compound  symmetry  case  theory  remark  WF [eV]  experiment
hexagonal ZrS  P6₃/mmc  (101̄0) surface plane, 11.6 Å thick film  DFT (PBEsol)  -  3.76  -
hexagonal TaNbC₂  P6̄m2  (112̄0) surface plane, 3.7 Å thick film  r2SCAN meta-GGA  -  3.96  -
HfVO4  P21  (001) surface, 14.9 Å film  r2SCAN meta-GGA  -  2.90  -
WGeSi  -  thin (110)-oriented layer, thickness ~14 Å, Ti replacing the outermost Ge atoms  DFT (PBE)  -  4.49  -
orthorhombic WMoSi₄  Cmmm  (100) surface plane, 4.5 Å thick film  DFT (PBE)  -  4.28  -
pyrite-type NiS2  Pa-3  (001) surface, 5.5 Å film  r2SCAN meta-GGA  -  5.13  -
rhombohedral NiIBr  R3m  nanosheet, 2-layer  DFT-LDA  doubtful  4.93  -
ZrTi3N4  C2/m  (010) surface, 7.7 Å film  DFT-LDA  -  3.36  -
trigonal HfSeTe  P3m1  nanosheet, 2-layer  DFT (PBE)  doubtful  4.91  -
trigonal Mg₃O₂Se  P3̄m1  (112̄0) surface plane, 9.9 Å thick film  DFT (PBE)  -  3.98  -
delta′-NbN  P63/mmc  (10-10) surface, 5.1 Å film  rev-vdW-DF2  -  3.83  NbN (phase not stated): work function 3.92 eV
orthorhombic CaSn  Cmcm  (010) surface plane, 17.2 Å thick film  DFT-LDA  -  2.78  -
tetragonal Ta₂Si  I4/mcm  (101) surface plane, 9.7 Å thick film  r2SCAN meta-GGA  -  3.98  -
Ta2AsP  Imm2  (010) surface, 6.8 Å film  DFT (PBEsol)  -  4.83  -
tetragonal Hf₃TiC₂N₂  P4mm  (110) surface plane, 6.8 Å thick film  DFT (PBE)  -  3.03  -
Mn3Si  Fm-3m  (110) surface, 8.0 Å film  revPBE  doubtful  4.30  -